Simulation summary

DFT-r2SCAN predicts that a (211)-oriented surface of BeMoSi₂Tc₄ [#140] has a surface energy γ of 2.6 J/m².
DFT-r2SCAN predicts that a (210)-oriented surface of AuCl₆CsSi₂ [#205] has a surface energy γ of 0.1 J/m².
DFT-r2SCAN gives a (100)-oriented surface of ordered Mg₀.₅Cd₀.₅S [#115] a surface energy γ of 0.6 J/m².
DFT-r2SCAN gives a (011̄5)-oriented surface of HLi₄ [#166] a surface energy γ of 0.4 J/m².
DFT-r2SCAN predicts that a (110)-oriented surface of F₂O₅Sc₄ [#108] has a surface energy γ of 1.2 J/m².
DFT-r2SCAN predicts that a (111)-oriented surface of orthorhombic CaGe₂O₅ has a surface energy γ of 1.3 J/m².
r²SCAN+rVV10 predicts that a (21̄0)-oriented surface of Cs₄S₂SeTe₃ [#1] has a surface energy γ of 0.3 J/m².
DFT-r2SCAN predicts that a (141)-oriented surface of B₄Re₄Ta₇ [#71] has a surface energy γ of 3.5 J/m².
DFT-r2SCAN gives a (110)-oriented surface of CuLiMgSn [#216] (remark: perhaps lowered by a distortion) a surface energy γ of 0.5 J/m².
DFT-PBEsol gives a (001)-oriented surface of CuHfSi [#62] a surface energy γ of 2.2 J/m².
DFT-r2SCAN gives a (112̄)-oriented surface of B₄NiV₄ [#12] (no spin) a surface energy γ of 3.7 J/m².
DFT-r2SCAN predicts that a (100)-oriented surface of IrTa [#51] has a surface energy γ of 2.4 J/m².
DFT-r2SCAN gives the (10-14) surface of Y2CS [R-3m] a surface energy γ of 0.9 J/m².
DFT-r2SCAN predicts that the (001) surface of YTiTaO6 [P21/c] has a surface energy γ of 1.2 J/m².
DFT-r2SCAN predicts that a (110)-oriented surface of GaHLi₃ [#221] (remark: perhaps lowered by a distortion) has a surface energy γ of 0.6 J/m².
DFT-r2SCAN predicts that the (107) surface of Cs3CuZnTe2I2 [I-4m2] has a surface energy γ of 0.2 J/m².
DFT-PBEsol gives the (11-4) surface of Cs3Ag2 [C2/m] a surface energy γ of 0.1 J/m².
DFT-r2SCAN gives a (101̄1)-oriented surface of BeO₇W₃ [#173] (remark: may be polar) a surface energy γ of 1.7 J/m².
DFT-r2SCAN predicts that a (101)-oriented surface of D022 tantalum trialuminide has a surface energy γ of 2.0 J/m².
DFT-r2SCAN predicts that the (010) surface of Cu13Al2SnS16 [Pmm2] has a surface energy γ of 0.4 J/m².
r²SCAN+rVV10 predicts that a (001)-oriented surface of tetragonal sodium thiophosphate has a surface energy γ of 0.4 J/m².
DFT-r2SCAN gives the (210) surface of half-Heusler ScPdBi [F-43m] a surface energy γ of 1.2 J/m².
DFT-r2SCAN predicts that a (100)-oriented surface of CsF₂NbO₂ [#38] has a surface energy γ of 0.2 J/m².
DFT-r2SCAN predicts that a (0001)-oriented surface of N₃NbRe₄ [#187] has a surface energy γ of 1.3 J/m².